{"compound": "amorphous In-Ga mixed oxide with a molar In-to-Ga ratio of 1:2", "system": "In atom (bonded to 6 O at 2.04 to 2.40 Å), defect-free, melt-quenched sample 2", "method": "r²SCAN with semicore states", "remark": "such values missed their lab check, which had only other elements; a learned potential made the glass", "quadrupole coupling C_Q of ¹¹⁵In [MHz]": -295}
{"compound": "amorphous In-Ga-Zn-O (In:Ga:Zn = 3:1:1)", "system": "In atom (bonded to 6 O at 2.15 to 2.32 Å), defect-free, melt-quenched sample 3", "method": "LAK on r²SCAN geometries", "remark": "such values missed their lab check, which had only other elements; a learned potential made the glass", "quadrupole coupling C_Q of ¹¹⁵In [MHz]": -140}
{"compound": "amorphous InGaZnO4 quenched at 270 K/ps", "system": "In atom (with a share of the trapped electrons; neighbours O at 2.16, 2.19, 2.19, 2.25 and 2.55 Å; nearest metal Zn at 2.63 Å; 2.0 Å from the defect) at an O vacancy (charge 0; the missing O was bonded to 1 In, 1 Ga and 2 Zn; nearest metals Zn at 1.8 Å, Ga at 1.9 Å, In at 2.0 Å, Zn at 2.5 Å and Zn at 3.7 Å)", "method": "HSE06 on r²SCAN geometries", "remark": "such values missed their lab check, which had only other elements; a learned potential made the glass", "quadrupole coupling C_Q of ¹¹⁵In [MHz]": -197, "field-gradient asymmetry η": 0.86}
{"compound": "amorphous In-Ga-Zn-O (In:Ga:Zn = 4:2:3)", "system": "In atom (bonded to 5 O; to 6 O without the defect; 2.56 Å from the defect) at an O vacancy holding two H (charge 0; as two H on metals; the missing O was bonded to 4 In; nearest metals In at 2.1 Å, In at 2.2 Å, In at 2.6 Å, In at 2.6 Å and In at 3.3 Å)", "method": "LAK on r²SCAN geometries", "remark": "such values missed their lab check, which had only other elements; a learned potential made the glass; the sign means little, as η is near 1", "quadrupole coupling C_Q of ¹¹⁵In [MHz]": -283}
{"compound": "amorphous In-Ga mixed oxide with a molar In-to-Ga ratio of 3:1", "system": "In atom (bonded to 5 O at 2.09 to 2.27 Å), defect-free, melt-quenched sample 1", "method": "r²SCAN with semicore states", "remark": "such values missed their lab check, which had only other elements; a learned potential made the glass", "quadrupole coupling C_Q of ¹¹⁵In [MHz]": -198}
{"compound": "amorphous In-Ga-Zn oxide (In:Ga:Zn = 5:1:3)", "system": "In atom (bonded to 6 O at 2.06 to 2.61 Å), defect-free, quenched sample 3", "method": "r2SCAN meta-GGA", "remark": "such values missed their lab check, which had only other elements; a learned potential made the glass", "quadrupole coupling C_Q of ¹¹⁵In [MHz]": -274, "field-gradient asymmetry η": 0.74}
{"compound": "amorphous In2O3", "system": "In atom (bonded to 5 O at 2.10 to 2.20 Å), defect-free, quenched sample 4", "method": "r2SCAN meta-GGA", "remark": "such values missed their lab check, which had only other elements; a learned potential made the glass", "quadrupole coupling C_Q of ¹¹⁵In [MHz]": -149, "field-gradient asymmetry η": 0.69}
{"compound": "amorphous In-Ga-Zn oxide (In:Ga:Zn = 1:1:4)", "system": "In atom (with a share of the trapped electrons; neighbours O at 2.10, 2.18, 2.23 and 2.26 Å; nearest metal In at 2.79 Å; 2.48 Å from the defect) at interstitial H (charge -1; as a hydroxyl; nearest metals In at 2.5 Å, Zn at 2.7 Å, Zn at 2.7 Å, Zn at 2.7 Å and Zn at 2.7 Å)", "method": "HSE06 on r²SCAN geometries", "remark": "such values missed their lab check, which had only other elements; a learned potential made the glass; metals trap two of the electrons, and in HSE06 such forms are almost never as stable as charge +1; includes a lasting rearrangement of the glass", "quadrupole coupling C_Q of ¹¹⁵In [MHz]": 174, "field-gradient asymmetry η": 0.64}
{"compound": "amorphous In-Ga-Zn-O (In:Ga:Zn = 2:2:1)", "system": "In atom (with a share of the trapped electrons; neighbours O at 2.14, 2.17 and 2.20 Å; nearest metal Ga at 2.71 Å; 5.78 Å from the defect) at interstitial H (charge -1; as a hydroxyl; nearest metals Zn at 2.5 Å, In at 2.7 Å, Zn at 2.7 Å, In at 3.0 Å and Ga at 3.1 Å)", "method": "LAK on r²SCAN geometries", "remark": "such values missed their lab check, which had only other elements; a learned potential made the glass; metals trap two of the electrons, and in HSE06 such forms are almost never as stable as charge +1", "quadrupole coupling C_Q of ¹¹⁵In [MHz]": -342, "field-gradient asymmetry η": 0.28}
{"compound": "amorphous In-Ga-Zn-O (In:Ga:Zn = 5:1:6)", "system": "In atom (bonded to 6 O; 3.88 Å from the defect) at an O vacancy holding one H (charge +1; as H on metal; the missing O was bonded to 1 In and 3 Zn; nearest metals Zn at 1.8 Å, In at 2.1 Å, Zn at 2.4 Å, Zn at 2.4 Å and In at 3.6 Å)", "method": "LAK on r²SCAN geometries", "remark": "such values missed their lab check, which had only other elements; a learned potential made the glass", "quadrupole coupling C_Q of ¹¹⁵In [MHz]": -158}
{"compound": "amorphous In-Zn mixed oxide with a molar In-to-Zn ratio of 1:2", "system": "In atom (bonded to 6 O; 2.66 Å from the defect) at interstitial H (charge +1; as a hydroxyl; nearest metals Zn at 2.5 Å, In at 2.5 Å, In at 2.7 Å, In at 2.7 Å and In at 2.8 Å)", "method": "r2SCAN meta-GGA", "remark": "such values missed their lab check, which had only other elements; a learned potential made the glass", "quadrupole coupling C_Q of ¹¹⁵In [MHz]": -115, "field-gradient asymmetry η": 0.61}
{"compound": "amorphous In-Zn mixed oxide with a molar In-to-Zn ratio of 1:1", "system": "In atom (bonded to 6 O; 2.80 Å from the defect) at interstitial H (charge -1; as H on metal; nearest metals In at 1.8 Å, Zn at 1.9 Å, In at 2.5 Å, In at 2.8 Å and Zn at 2.8 Å)", "method": "LAK on r²SCAN geometries", "remark": "such values missed their lab check, which had only other elements; a learned potential made the glass; usually not the lowest form at this charge", "quadrupole coupling C_Q of ¹¹⁵In [MHz]": 155}
{"compound": "amorphous In-Ga-Zn-O (In:Ga:Zn = 3:1:2)", "system": "In atom (bonded to 6 O at 2.13 to 2.42 Å), defect-free, melt-quenched sample 7", "method": "r²SCAN with semicore states", "remark": "such values missed their lab check, which had only other elements; a learned potential made the glass", "quadrupole coupling C_Q of ¹¹⁵In [MHz]": 267}
{"compound": "amorphous In-Ga mixed oxide with a molar In-to-Ga ratio of 2:1", "system": "In atom (bonded to 6 O at 2.05 to 2.44 Å), defect-free, melt-quenched sample 2", "method": "HSE06 on r²SCAN geometries", "remark": "such values missed their lab check, which had only other elements; a learned potential made the glass", "quadrupole coupling C_Q of ¹¹⁵In [MHz]": -228}
{"compound": "amorphous In-Ga-Zn-O (In:Ga:Zn = 3:2:1)", "system": "In atom (bonded to 6 O at 2.10 to 2.30 Å), defect-free, melt-quenched sample 2", "method": "LAK on r²SCAN geometries", "remark": "such values missed their lab check, which had only other elements; a learned potential made the glass", "quadrupole coupling C_Q of ¹¹⁵In [MHz]": 248}
{"compound": "amorphous In-Zn mixed oxide with a molar In-to-Zn ratio of 1:3", "system": "In atom (bonded to 6 O at 2.18 to 2.31 Å), defect-free, melt-quenched sample 1", "method": "LAK on r²SCAN geometries", "remark": "such values missed their lab check, which had only other elements; a learned potential made the glass", "quadrupole coupling C_Q of ¹¹⁵In [MHz]": 130}
{"compound": "amorphous In-Ga mixed oxide with a molar In-to-Ga ratio of 1:1", "system": "In atom (bonded to 5 O; 3.17 Å from the defect) at interstitial H (charge -1; as a hydroxyl; nearest metals Ga at 2.5 Å, In at 2.6 Å, Ga at 2.8 Å, In at 3.2 Å and In at 3.3 Å)", "method": "r2SCAN meta-GGA", "remark": "such values missed their lab check, which had only other elements; a learned potential made the glass; metals trap two of the electrons, and in HSE06 such forms are almost never as stable as charge +1", "quadrupole coupling C_Q of ¹¹⁵In [MHz]": -188, "field-gradient asymmetry η": 0.83}
{"compound": "amorphous In-Ga-Zn oxide (In:Ga:Zn = 2:3:1)", "system": "In atom (bonded to 6 O; 3.11 Å from the defect) at an O vacancy holding two H (charge +2; as one H on metal and a hydroxyl; the missing O was bonded to 2 In, 1 Ga and 1 Zn; nearest metals Ga at 1.8 Å, In at 2.2 Å, Zn at 2.5 Å, In at 2.5 Å and In at 3.6 Å)", "method": "r2SCAN meta-GGA", "remark": "such values missed their lab check, which had only other elements; a learned potential made the glass", "quadrupole coupling C_Q of ¹¹⁵In [MHz]": 208, "field-gradient asymmetry η": 0.14}
{"compound": "amorphous In-Ga-Zn-O (In:Ga:Zn = 2:1:2)", "system": "In atom (bonded to 4 O; to 5 O without the defect; 2.42 Å from the defect) at an O vacancy (charge 0; the missing O was bonded to 3 In and 1 Ga; nearest metals Ga at 1.6 Å, In at 1.9 Å, In at 2.4 Å, In at 2.4 Å and Ga at 3.5 Å)", "method": "r2SCAN meta-GGA", "remark": "such values missed their lab check, which had only other elements; a learned potential made the glass", "quadrupole coupling C_Q of ¹¹⁵In [MHz]": -241, "field-gradient asymmetry η": 0.87}
{"compound": "amorphous In-Ga-Zn-O (In:Ga:Zn = 4:1:1)", "system": "In atom (bonded to 6 O at 2.08 to 2.37 Å), defect-free, melt-quenched sample 2", "method": "r2SCAN meta-GGA", "remark": "such values missed their lab check, which had only other elements; a learned potential made the glass; the sign means little, as η is near 1", "quadrupole coupling C_Q of ¹¹⁵In [MHz]": 240, "field-gradient asymmetry η": 0.93}
{"compound": "amorphous In-Ga-Zn oxide (In:Ga:Zn = 2:1:3)", "system": "In atom (bonded to 6 O; 3.30 Å from the defect) at an O vacancy holding one H (charge -1; as H on metal; the missing O was bonded to 2 In and 1 Zn; nearest metals Zn at 1.8 Å, In at 2.1 Å, In at 2.3 Å, In at 3.3 Å and In at 3.4 Å)", "method": "HSE06 on r²SCAN geometries", "remark": "such values missed their lab check, which had only other elements; a learned potential made the glass; metals trap two of the electrons, and in HSE06 such forms are almost never as stable as charge +1; includes a lasting rearrangement of the glass", "quadrupole coupling C_Q of ¹¹⁵In [MHz]": -241}
{"compound": "amorphous In-Ga-Zn-O (In:Ga:Zn = 2:1:1)", "system": "In atom (with a share of the trapped electrons; neighbours O at 2.15, 2.20, 2.31 and 2.42 Å; nearest metal In at 2.81 Å; 1.83 Å from the defect) at an O vacancy (charge 0; the missing O was bonded to 2 In and 2 Zn; nearest metals In at 1.3 Å, In at 1.8 Å, Zn at 2.3 Å, Zn at 2.7 Å and Ga at 3.5 Å)", "method": "HSE06 on r²SCAN geometries", "remark": "such values missed their lab check, which had only other elements; a learned potential made the glass; includes a lasting rearrangement of the glass", "quadrupole coupling C_Q of ¹¹⁵In [MHz]": -293, "field-gradient asymmetry η": 0.58}
{"compound": "amorphous In-Ga-Zn oxide (In:Ga:Zn = 10:1:1)", "system": "In atom (bonded to 5 O; 2.86 Å from the defect) at interstitial H (charge -1; as a hydroxyl; nearest metals Zn at 2.3 Å, Ga at 2.4 Å, In at 2.6 Å, In at 2.6 Å and In at 2.9 Å)", "method": "LAK on r²SCAN geometries", "remark": "such values missed their lab check, which had only other elements; a learned potential made the glass; it may ionize in a larger cell; metals trap two of the electrons, and in HSE06 such forms are almost never as stable as charge +1; includes a lasting rearrangement of the glass", "quadrupole coupling C_Q of ¹¹⁵In [MHz]": 202}
{"compound": "amorphous In-Zn mixed oxide with a molar In-to-Zn ratio of 2:1", "system": "In atom (bonded to 6 O; 3.19 Å from the defect) at interstitial H (charge +1; as a hydroxyl; nearest metals Zn at 2.7 Å, In at 2.7 Å, In at 2.9 Å, Zn at 3.0 Å and In at 3.2 Å)", "method": "r2SCAN meta-GGA", "remark": "such values missed their lab check, which had only other elements; a learned potential made the glass", "quadrupole coupling C_Q of ¹¹⁵In [MHz]": -163, "field-gradient asymmetry η": 0.77}